Ba1 Bi1 Br1 Ca1 (R3̄m) | DFT (r2SCAN) | conduction-band effective mass: 0.67 m₀
BaTa2O6 (C2/m) | DFT (LDA) | conduction-band effective mass: 1.02 m₀
Br1 Lu1 O1 (R3̄m) | optB88-vdW (remark: doubtful: the cell isn't fully relaxed) | conduction-band effective mass: 1.35 m₀
Ba1 Ca1 P2 Zn1 (Cmc2₁) | DFT (r2SCAN) | conduction-band effective mass: 0.34 m₀
As1 K1 O6 Se1 (P312) | DFT (r2SCAN) | conduction-band effective mass: 0.63 m₀
Cd1 Hg1 Mg1 S4 Zn1 (Cm) | DFT (r2SCAN) | conduction-band effective mass: 0.16 m₀
Ba3 Ca1 H4 Mg4 P4 (I4mm) | DFT (PBEsol) | conduction-band effective mass: 0.38 m₀
As6 B1 Ga5 (Pm) | DFT (PBEsol) (remark: doubtful: the gap is so narrow that the bands may be inverted) | conduction-band effective mass: 0.06 m₀
Al1 Cu2 In1 S2 Se2 (C2) | DFT (r2SCAN) | conduction-band effective mass: 0.15 m₀
C1 I2 Y2 (P3̄m1), atomically thin sheet, thickness 1 layer | r2SCAN+rVV10 | conduction-band effective mass: 0.35 m₀
Ca2 O1 S3 Sr2 (Imm2) | LMBJ | conduction-band effective mass: 0.54 m₀
Al3 B5 N5 P3 (Cm), atomically thin sheet, thickness 1 layer | r2SCAN+D3(BJ)-ATM | conduction-band effective mass: 0.62 m₀
Pt1 S6 Sn1 Ti1 (R3), atomically thin sheet, 3 layers thick | rVV10 | conduction-band effective mass: 1.04 m₀
C7 Ge3 Hf1 Si3 (Cm) | DFT (r2SCAN) | conduction-band effective mass: 0.43 m₀
TeSe2 (R-3m), sheet, 1 layer | rVV10 | conduction-band effective mass: 0.11 m₀
Cs2 Se3 Te1 Ti2 (P1) | DFT (r2SCAN) (remark: doubtful) | conduction-band effective mass: 1.69 m₀
Ag1 Cl6 Fr2 Sc1 (Fm3̄m) | DFT (r2SCAN) (remark: doubtful) | conduction-band effective mass: 6.27 m₀
Mg1 O4 Sn3 (C2/m) | DFT (r2SCAN) (remark: doubtful) | conduction-band effective mass: 0.70 m₀
Ba2MgF6 (P-3m1) | r2SCAN+SOC | conduction-band effective mass: 0.87 m₀
Ba1 Bi1 I6 Li1 (P312) | DFT (PBEsol) | conduction-band effective mass: 0.59 m₀
Ir1 P1 Te1 (Pca2₁) | SCAN+rVV10 | conduction-band effective mass: 0.60 m₀
Fe1 Nb2 Pt1 Sn2 (I4̄2d) | DFT (PBEsol) (remark: doubtful) | conduction-band effective mass: 0.26 m₀
Sn1 Te4 Zr1 (Cmc2₁) | r2SCAN+rVV10 | conduction-band effective mass: 0.37 m₀
Nb1 O10 Ta3 (Pm) | DFT (r2SCAN) | conduction-band effective mass: 0.77 m₀
La1 Mg1 N1 S1 (Pmc2₁) | DFT (r2SCAN) | conduction-band effective mass: 0.40 m₀
Cr1 Cu2 S4 (P4̄2m) | DFT (LDA) (remark: doubtful: the gap is so narrow that the bands may be inverted) | conduction-band effective mass: 1.87 m₀
At7 Cd4 Cl1 (P1) | DFT (PBEsol) | conduction-band effective mass: 0.18 m₀
Ca4 O5 Sr1 (C2/m) | DFT (r2SCAN) (remark: doubtful) | conduction-band effective mass: 0.56 m₀
Ag3 Cl4 Li1 (I4̄2m) | PBEsol+U | conduction-band effective mass: 0.37 m₀
Ge1 Hf1 N2 O1 (Cc) | DFT (PBEsol) | conduction-band effective mass: 0.67 m₀
H2 Pd1 Rb2 (I4/mmm) | DFT (r2SCAN) | conduction-band effective mass: 0.36 m₀
Li2Ga2SeTe3 (C2) | hybrid DFT (HSE06) (remark: doubtful) | conduction-band effective mass: 0.26 m₀